Computed values

compound  symmetry  system  method  result
CsSb4O6Cl  P6/mmm  -  rev-vdW-DF2  formation energy from the elements -1.45 eV per atom
Na4 O12 Os1 Ti3  P2$_1$/c, No. 14  -  r²SCAN  high-frequency dielectric constant 9.89; lowest optical phonon frequency -161 1/cm; frequency of the highest optical mode at the Γ point (LO–TO splitting included) 886 1/cm; maximum principal-axis Born charge Z* for Ti 8.87 e; largest principal refractive index 3.18
Ca1 Mg1 Te2  R$\bar{3}$m, No. 166  -  r²SCAN with spin-orbit coupling  r2SCAN+SOC band gap 1.94 eV
Hg1 O5 Te2  P2$_1$, No. 4  -  r²SCAN+rVV10  ρ$_{calc}$ 7.09 g/cm3; cohesive energy E$_c$ 3.39 eV per atom
B1 Ga1 Ge1 O4  Pnma, No. 62  -  r²SCAN  ρ$_{calc}$ 4.39 g/cm3; ΔE vs. competing phases 64 meV atom⁻¹; cohesive energy E$_c$ 5.47 eV per atom
Cs1 Rb1 S8  C2, No. 5  -  LDA  58.4 nm reflectivity calculated with time-dependent DFT 4.8 %; 30.4 nm reflectivity calculated with time-dependent DFT 0.18 %; TDDFT absorption depth at 58.4 nm 17.2 nm; TDDFT absorption depth at 30.4 nm 172.4 nm; ratio of the absorption depth at 30.4 nm to that at 58.4 nm 10.0
Hf4 Mo1 Pd1  P4/mmm, No. 123  -  linear response in PBEsol  electron-phonon coupling constant λ 1.01
F10 Lu2 Zr1  C2/m, No. 12  -  r²SCAN  formation energy from the elements -4.16 eV per atom
RbScZnPo3  Cmcm  -  r²SCAN+rVV10  net magnetic moment μ 0.00 μB/atom
Pb1 Rh3 Tl2  P6/mmm, No. 191  -  PBEsol  net magnetic moment μ 0.00 μB/atom
TlSmSe2  R-3m  temperature: 300, carriers: holes, doping: 19  perturbation theory (PBEsol)  high-frequency dielectric constant used as input to AMSET 8.8
Al2 K1 Li1 Sb2  P3m1, No. 156  -  r²SCAN  maximum eigenvalue of the hole effective-mass tensor 1.13 m0; hole DOS mass 1.16 m0; vertical energy spacing from the valence band edge to the next band below 0.84 eV; smallest separation ΔE$_{min}$ to the next band for near-edge hole states 0.68 eV